Calculated properties

compound  system  theory  remark  BE(Mo 3d5/2) relative to the Fermi edge with single-line experimental calibration [eV]  Mo 3d5/2 chemical shift referenced to the substrate's own Mo 3d5/2 line [eV]  initial-state term of ΔEB(Mo 3d5/2) relative to the substrate line [eV]  final-state contribution to the Mo 3d5/2 core-level shift relative to the substrate peak [eV]
Mo(110) surface with a 1/2 ML (2×1) oxygen overlayer in threefold sites  surface Mo atom (bonded to O and 10 Mo, and to Cl of the adsorbate; 1.1 Å below the adsorbate-free surface's top heavy atom; one of 3 alike) beside intact adsorbed TiCl4, adsorbate coverage of 0.89 per nm²  r2SCAN ΔSCF on r2SCAN+rVV10 geometries  its lab check passed, but had no case like this; partly dissociated, with a bond stretched by over 18%; at best metastable, as a reacted form is lower  228.08  0.19  0.35  -0.16